- thermal ALD of Rh on Rh(111) from Rh(C2H4)2(acac), then CH3CH(CH3)OH, doses: 10 Pa for 2 s then 100 Pa for 10 s, with 5 s purges, acac: acetylacetonate: a mean-field microkinetic model on rev-vdW-DF2 (worse than guessing on published processes) (remark: this model missed its lab check; the model has no sink for the precursor's carbon, so any that stays limits growth; saturation is unsure, as dense layers rebuild the surface; no growth of Rh, with solid C favoured; that may be false, as this functional puts deposition too far uphill) net GPC (Rh, 100 °C) 0.00 atoms/nm², net GPC (Rh, 200 °C) 0.00 atoms/nm², net GPC (Rh, 300 °C) 0.00 atoms/nm², net GPC (Rh, 400 °C) 0.0084 atoms/nm²
- adlayer of CN on the Si termination of NiSi2(111), surface cell area 1.15 nm²: optB88-vdW//rev-vdW-DF2 (remark: not checked against measurements; the surface itself rearranges; lies above a mixture of thinner and denser layers in rev-vdW-DF2; may be far too high, as forms that rebuild the surface were set aside) mean energy of formation per adspecies at a surface density of 11.3 nm⁻², relative to CH4(g), NH3(g) and H2(g) 2.79 eV, mean energy of formation per adspecies at a surface density of 14.8 nm⁻², relative to CH4(g), NH3(g) and H2(g) 2.84 eV
- aniline adsorbed on fluorinated bixbyite Y2O3(111), with 3.1 bridging F per nm², non-dissociative adsorption, θ = 0.52 nm⁻²: rev-vdW-DF2//r2SCAN+rVV10 (remark: not checked against measurements) E_ad (negative values indicate attraction to the surface) -1.57 eV
- amorphous SiO2 surface bearing 4.1 OH groups per nm², tetrakis(dimethylamido)molybdenum adsorbed on a full inhibitor layer of acetic acid (bound by AcOH + OH* → C2H3O2* + H2O; 3.4 per nm²), 1.45 nm² supercell: transition-state theory on optB88-vdW//r2SCAN+rVV10 (remark: not checked against measurements; one patch of a glass that a learned potential made; the slab has a lower form; with estimated vibrations) log10(k_des/s⁻¹) for molecular desorption at 150 °C 11.2
- [MoF2(H2O)4]+ (solvent: water), octahedral quartet, three unpaired electrons: B3LYP-D4/C-PCM with no outer waters internuclear distance between the most positively charged H and the O bonded to it 0.973 angstrom, zero point energy E_ZP 268.6 kJ/mol, CN_Mo 6
- the aqueous cleavage of the Si-N bond of Si(NHSiH3)(NH2)2-NHSiH3 (a cluster model of silicon nitride) by acid hydrolysis with H3O⁺, 3 further explicit waters, etchant at 1 mol/L, associative path: ωB97M-V/C-PCM//B3LYP-D4 (remark: this method missed its lab check; the change with temperature is unreliable; probably overstates the barrier, as another protonated group would leave first; ωB97M-V's Si-N barriers are far below those from measured etch rates) log₁₀(k_TST/s⁻¹) per bond (80 °C, [etchant] = 1 M) 2.8, log₁₀(k_TST/s⁻¹) per bond (160 °C, [etchant] = 1 M) 4.4
- gas-phase dissociative ionization e⁻ + GeMe2I2 → GeMeI2 + CH3⁺ + 2 e⁻: PBE0-D3(BJ)//ωB97X-D3(BJ) (remark: not checked against measurements) minimum energy thermochemically required for the reaction at 0 K 13.08 eV
- antiparallel bilayer of boron phosphide on MoS2 sliding from AbA Ba to AbA Cb stacking, stacking written from the bottom layer up, anion sites capitalized, lattice mismatch fully accommodated by strain: HSE06-D3(BJ) on r2SCAN+rVV10 geometries (remark: not checked against measurements) change in the electrostatic potential discontinuity, top-side minus bottom-side vacuum 126.8 mV, switchable vertical polarization in 2D (half the absolute difference in areal dipole density between the two states) 0.562 pC/m
- W(CO)6 on clean NiAl(110), non-dissociative adsorption, θ = 1.08 nm⁻²: rev-vdW-DF2 (remark: the same calculation in r2SCAN+rVV10 missed its lab check; at best metastable, as a reacted form is lower in r2SCAN+rVV10) E_ad (negative values indicate attraction to the surface) -0.65 eV
- gas-phase dissociative ionization e⁻ + Hf(MeCp)2Me(OMe) → Hf(MeCp)2Me + OCH3⁺ (rearranged) + 2 e⁻: PBE0-D3(BJ)//ωB97X-D3(BJ) (remark: not checked against measurements) minimum energy thermochemically required for the reaction at 0 K 11.76 eV
- MoCl5/(2×1)-O/W(110) with half a monolayer of threefold-site O, non-dissociative adsorption, θ = 0.88 nm⁻²: rev-vdW-DF2 (remark: at best metastable, as a reacted form is lower in r2SCAN+rVV10) shortest Cl(adsorbate)-W(surface) bond length 2.52 angstrom
- reaction Ir(C2H4)(Cp)* → Ir(Cp)* + C2H4* on Si-terminated IrSi(011) (axes b < a < c): RPBE//rev-vdW-DF2 intrinsic activation energy of the surface step, from the adsorbed reactant 0.67 eV
- clean (111) surface of copper, reaction C2H3O2* + H2 → AcOH + H* at a full inhibitor layer of acetic acid (bound by AcOH → C2H3O2* + ½ H2; 6.7 per nm²), 1.48 nm² surface unit cell, gas-phase pressure of 10 Pa: transition-state theory on rev-vdW-DF2//r2SCAN+rVV10 (remark: r2SCAN+rVV10 missed its lab check on layers' densities and losses; a higher saddle may lie on the way; other bonds change too) activation energy for reaction out of the adsorbed state from the Arrhenius equation at 250 °C 0.70 eV, log10 of the forward rate constant from the adsorbed state (s⁻¹) at 250 °C 4.9, log10 of the back-reaction rate constant in s⁻¹ at 250 °C 8.0, log10 of the fraction of impinging molecules that react at 250 °C -10.0
- Σ17 [1-10](223) symmetric tilt grain boundary in CsCl-type RhAl: RPBE (remark: not checked against measurements) work of separation per unit area 2.57 J/m²
- SiCl3OC(CH3)(CHC(CH3)(O))/NiSi(111) (Ni/Si termination): rev-vdW-DF2 (remark: a lower, chelated state may have been missed) ΔZPE_ads 0 eV, net Bader charge of the adsorbate -1.39 e, ΔWF on adsorption, 1.54 nm² per adsorbate -0.27 eV, maximum harmonic vibrational wavenumber of the adsorbate 3075 cm-1
- *CH3C(C)CH + *O → *CH3C(C)C + *OH on Ru(0001): RPBE//rev-vdW-DF2 (remark: not checked against measurements) ΔE_rxn (species adsorbed separately) 0.81 eV
- SiCl2F adsorbed at the Si-terminated (011) face of MnP-structured RhSi, with axes b < a < c: r2SCAN+rVV10//rev-vdW-DF2 (remark: the same calculation in rev-vdW-DF2 missed its lab check; some starts fell apart, so it may be short-lived) formation energy (gas-phase reference states: HF, SiH4, HCl, H2) -4.27 eV
- amorphous HfO2 bearing 6.7 OH groups per square nanometer, B atom (bonded to 3 F, and to O of the surface) of intact adsorbed BF3, adsorbate coverage of 0.84 per nm²: PBEsol ΔSCF on r2SCAN+rVV10 geometries (remark: not checked against measurements; one small patch, and a learned potential made the glass; a bond of the surface opens) E_B(B 1s) − E_B(B 1s of B bonded to 3 F in gas-phase BF3) -4.23 eV
- amorphous In-Ga-Zn-O (In:Ga:Zn = 2:1:2), O atom (bonded to 2 In and 2 Zn; 2.51 Å from the defect) at an O vacancy (charge +2; the missing O was bonded to 1 In, 1 Ga and 1 Zn; nearest metals Zn at 2.3 Å, Ga at 2.7 Å, In at 3.0 Å, In at 3.1 Å and Ga at 3.4 Å): r2SCAN (remark: not checked against measurements; a learned potential made the glass; without the cell's charged background, about 0.2 eV higher per unit of positive charge; with the core hole its sign may differ) ΔE_B(O 1s, initial state) with respect to the pristine-film O average 0.01 eV, change in the atom's initial-state O 1s binding energy on introducing the defect 0.04 eV
- potassium–lutetium neutral-atom pair in isolation, lowest-energy state found, zero impact parameter, as a function of c.m. collision energy: scalar-relativistic MP2 (remark: not checked against measurements) r_min at 1000 eV 0.595 angstrom
- B19 IrW (Pmma, orthorhombic), J ⟂ [1-10] within the (111) surface plane, single crystal, Fuchs-Sondheimer-type diffuse surfaces with p = 0: r2SCAN + a Boltzmann size-effect model (remark: not checked against measurements; its bulk resistivity comes from a calculation that missed its lab check) film resistivity ρ at t = 5 nm, T = 295 K 19.8 μΩ-cm, film resistivity ρ at t = 10 nm, T = 295 K 15.8 μΩ-cm, film resistivity ρ at t = 20 nm, T = 295 K 13.6 μΩ-cm
- ScAl3 (Pm-3m, cubic), Mn_Sc at the (111) CTB: r2SCAN QTAIM charge of Mn in the site adjacent to the fault plane 0.10 e, d_NN(Mn), site closest to fault plane 2.814 angstrom, Bader charge of Mn far from the fault 0.06 e, Mn nearest-neighbour distance far from the fault plane 2.829 angstrom, ΔV_rel at a site remote from the fault plane -6.5 Å3
- AlAs, La_Al center, neutral charge state: PBEsol (remark: its small supercell probably lowers the symmetry; from a small supercell, whose images affect the defect strongly) La-As bond length (4 nearest As atoms) 2.82 angstrom, La–As stretching force constant for the 4 nearest As neighbors 6.5 eV/Å²
- CH2-bridged OSG (SiCOH) with CH2 at 25% of the bridging sites (modeled as Si32C16O48H32), reaction Si-C + HCl → Si-Cl + H-C of one molecule with one Si-C bond, average of 3 typical bonds: PBE0-D3(BJ) on r2SCAN+rVV10 geometries (remark: the same calculation in r2SCAN+rVV10 missed its lab check on reaction energies; the glass is a bond-switching model) reaction energy ΔE referenced to the isolated molecule and the bare glass, negative if favorable 0.25 eV
- pristine iridium (111) substrate, Cl atom (in Cl3Ge; bonded to Ge) of reacted GeCl4 (split into Cl3Ge (on Ir) and Cl (on Ir)), adsorbate coverage of 0.98 per nm²: r2SCAN ΔSCF on r2SCAN+rVV10 geometries (remark: its lab check passed, but had no case like this; other products may be lower; a charge-transfer final state, so the main line may lie higher) Cl 2p3/2 BE (vs. E_F, one-point calibration to experiment) 198.65 eV
- Al3Os2 (I4/mmm, tetragonal), jump of one matrix aluminum atom into an adjacent vacant aluminum site, 2.78 Å hop from Wyckoff site 2a to Wyckoff site 4e on the Al sublattice, jump vector (0, 0, 0.2) in fractional coordinates: PBEsol + a wind-force scattering model (remark: the same calculation in r2SCAN missed its lab check; its sign is often wrong in transition metals) electron-wind parameter K = ρZ_wind for I ∥ jump vector, counted negative when the wind drives the atom along the electron flow -110 μΩ-cm
- near-interface H interstitial at Al2O3 on GaN(0001), 3.5 Å from interface 2 toward the GaN bulk, N-polar GaN(000-1) in contact with Al2O3, +1 charge state bonded to 1 N, -1 charge state bonded to 3 Ga: HISS (remark: one site in one model; the H stays a proton, with its electrons on the stack's own atoms; its depth differs with its charge; the same calculation in HSE06 missed its lab check) Hubbard U of the defect level, U_eff, with q = 0 as the middle charge state -2.48 eV
- the gas-phase reaction PtBr → Pt + Br: ωB97M-V//PBE0-D3(BJ) (remark: not checked against measurements; spin-orbit coupling is treated only roughly; a ground state's spin is unsure; the program warned about an electronic state) reaction enthalpy for bond cleavage at 298 K 248.9 kJ/mol, free energy change ΔG for the reaction at 298 K, 1 bar 220 kJ/mol, free energy change ΔG for the reaction at 500 K, 1 bar 199 kJ/mol, free energy change ΔG for the reaction at 700 K, 1 bar 179 kJ/mol
- perovskite polymorph of LaScO3, epitaxial (001) film at +2% misfit strain, P21/m symmetry, a_pc ≤ b_pc, single-domain state at 0 K, strain held fixed: PBEsol (remark: not checked against measurements) mean static relative permittivity 35.8, out-of-plane static dielectric constant 29.4, total (electronic + ionic) dielectric constant along a 38.4, b-axis static dielectric constant 39.6, c-axis static κ 29.4
- (10-13)-oriented VSi2 surface (P6222, hexagonal), outer planes as cut: Si/Si2/V/Si2 at depths of 0.0/0.3/0.6/0.9 Å: RPBE//rev-vdW-DF2 (remark: not checked against measurements) specific surface energy (at mid-range chemical potentials) 1.93 J/m²
- the gas-phase dissociative electron attachment e⁻ + Ti(NH2)(NMe2)2 → Ti(NMe2)2⁻ + NH2: ωB97M-V//ωB97X-D3(BJ) (remark: not checked against measurements) minimum energy thermochemically required for the reaction at 0 K 3.74 eV
- gaseous BClI, name: chloroiodoboron: binary-encounter-Bethe (BEB) theory on Hartree-Fock orbitals with an ωB97M-V threshold (remark: not checked against measurements) electron-impact ionization rate constant (Maxwellian EEDF, T_e = 2 eV) 4.8e-16 m³/s, electron-impact ionization rate constant (Maxwellian EEDF, T_e = 3 eV) 3.2e-15 m³/s, electron-impact ionization rate constant (Maxwellian EEDF, T_e = 5 eV) 1.8e-14 m³/s, electron-impact ionization rate constant (Maxwellian EEDF, T_e = 10 eV) 8.3e-14 m³/s